Calculated properties

[rev-vdW-DF2] α-cristobalite SiO2(101) slab bearing 4.9 single silanols (≡Si-OH) per square nanometer of surface, band of the Si-O stretch of OH bonded to Si (mixed with the motion of the slab's own bonds; bend of OH bonded to Si; the higher in wavenumber of 2 such; 2 modes per cell) at the reacting site before the step O-MoCl4* + N2H4 → O-MoCl3(NHNH2)* + HCl (earlier: MoCl5 binds at O-H and loses Cl as HCl), supercell cross-section 1.6 nm²: average interatomic distance in the bonds that stretch = 1.637 Å
[DFT-HSE06] cubic O3Y2 (space group Ia-3, no. 206), Sc at the Y position (Sc_Y), on Y bonded to 6 O at 2.28 Å on average, magnetization 0 μB per cell at charge 0 and 1 μB per cell at charge -1 (remark: the host also self-traps holes; such energies were too low in their lab check): photon energy of vertical emission on hole capture at charge -1, if radiative = 4.08 eV
[r²SCAN+rVV10] a shorted capacitor of polar (Pca21) Hf0.5Zr0.5O2 (001) between Ru(0001) electrodes, 8 cation planes thick, ordered alloy, hcp Ru strained to fit the film, abrupt single-domain model, polarization counted from cubic fluorite (remark: this method missed its lab check; the electrode is strained by up to 5.9%; includes any change in the interface's bonding): n-type Schottky barrier for P away from the electrode relative to P toward it = -0.48 eV, effective screening length of the metal–ferroelectric interface = -0.035 Å
[harmonic transition-state theory on RPBE//rev-vdW-DF2] elementary step CH3CH2I* → CH2CH2I* + H* on PF3-covered Ru(0001) with 2.9 preadsorbed PF3 per nm², cell cross-section 1.02 nm^2 (remark: an adsorbed state may be short-lived): log10 of the site-normalized backward rate constant in s⁻¹ at unit coverages, 300 °C = 6.7
[LAK on r²SCAN geometries] amorphous oxide of Ga and Zn in the atomic ratio 5:1, O atom (bonded to 3 Ga at 1.82 to 2.01 Å), pristine, quenched model 3 (remark: such values missed their lab check; a learned potential made the glass): ¹⁷O quadrupolar coupling constant C_Q = 6.36 MHz
[DFT-r2SCAN] Ni2Si (space group Pnma, no. 62), vacancy–C defect pair (V_Ni–C_i), Ni vacancy (4c, nearest neighbour Si at 2.32 Å) (remark: not checked against measurements): formation energy above that of the most favorable C site, at the Ni-rich extreme where the formation energy of a native defect falls to zero = 1.92 eV, formation energy above that of the most favorable C site, at the Si-rich extreme where the formation energy of a native defect falls to zero = 0.11 eV, relative formation energy of C (most stable site = 0) at chemical potentials midway between the two limits = 0.40 eV
[transition-state theory on PBEsol with r²SCAN+rVV10's prefactor] H adatom on clean wz-ZnO(10-10), single-adatom limit (remark: the same calculation in r2SCAN+rVV10 missed its lab check on barriers): per-path rate constant for hopping in the lowest-barrier direction at 25 °C = 0.00061 s⁻¹, per-path rate constant for hopping in the lowest-barrier direction at 100 °C = 1.2 s⁻¹, per-path rate constant for hopping in the lowest-barrier direction at 250 °C = 6400 s⁻¹, per-path rate constant for hopping in the lowest-barrier direction at 400 °C = 770000 s⁻¹
[binary-encounter-Bethe (BEB) theory on G0W0 levels//ωB97X-D3(BJ)] gaseous ScEtCl2, name: dichloro(ethyl)scandium (remark: not checked against measurements): Maxwellian EII rate coefficient at kT_e = 2 eV = 4.1e-16 m³/s, Maxwellian EII rate coefficient at kT_e = 3 eV = 3.6e-15 m³/s, Maxwellian EII rate coefficient at kT_e = 5 eV = 2.4e-14 m³/s, Maxwellian EII rate coefficient at kT_e = 10 eV = 1.2e-13 m³/s
[RPBE//rev-vdW-DF2] AlH(CH3)2* dissociation into Al(CH3)2* and H* on Al-terminated Al3Ti(110) with 10.0 preadsorbed Cl atoms per nm², cell cross-section 1.4 nm^2 (remark: the surface itself rearranges; the layer rearranges into a lower form than its reference; an adsorbed state may be short-lived; the layer has a lower arrangement that the search missed; the barrier may be far too high, as the path may not begin at the reactant's lowest pose; the saddle has no imaginary mode on a rigid slab; may include a further rebuilding of the surface): reverse activation energy relative to the separately adsorbed products = 1.02 eV
[rev-vdW-DF2] AlN(10-10) with all Al on-top sites singly occupied by NH2 and all N on-top sites by H, band of the rock of NH2 bonded to Al (mixed with the Al-N stretch of NH2 bonded to Al; 4 modes per cell) at the reacting site after the step N-H* + N-Hf(NH2)3* → (N)2Hf(NH2)2* + NH3 (earlier: HfCl4 binds at N-H and loses Cl as HCl, then NH3 replaces the grafted group's Cl with NH2, releasing HCl (three times)), supercell cross-section 0.9 nm² (remark: not checked against measurements; the product may have lower forms): per-cell infrared absorption intensity for light polarized normal to the surface = 29 km/mol
[DFT-r2SCAN] wurtzite GaN (space group P63mc), interstitial N next to interstitial N, charge +1, C1 symmetry, local vibrational mode: the 7th highest of 7, in a phonon gap: fractional contribution to the mode's kinetic energy from the defect's other nitrogen atom = 0.18, fraction of the mode's kinetic energy on one of the two N atoms of the defect = 0.13, mode kinetic energy fraction on the larger contributor of 2 nearby Ga atoms = 0.10, mode KE fraction on an N neighbour at 1.40 Å from the defect N (higher value of 2 such neighbours) = 0.10, mode KE fraction on an N neighbour at 1.40 Å from the defect N (lower value of 2 such neighbours) = 0.07, squared amplitude of the normalized mass-weighted eigenvector on a nearby Ga atom (smaller value of 2 such atoms) = 0.07
[PBEsol on HSE06 geometries] A-type La2O3, N–Ge defect pair (N_O–Ge_La), charge +1, spin 1/2, on the O site with 4 La at a mean 2.39 Å, about C1 symmetry, nucleus: O with 5 La at 2.41 to 2.90 Å and 1 N at 2.75 Å, 2.75 Å from the atom with the most spin (remark: this charge is never the stable one): ¹⁷O Fermi contact term = -20.0 MHz, anisotropic part b of the ¹⁷O hyperfine interaction (A∥ = a_iso + 2b) = -27.0 MHz, nuclear quadrupole coupling constant of ¹⁷O = 1.17 MHz, net spin within the atom's Voronoi cell = 0.178 electrons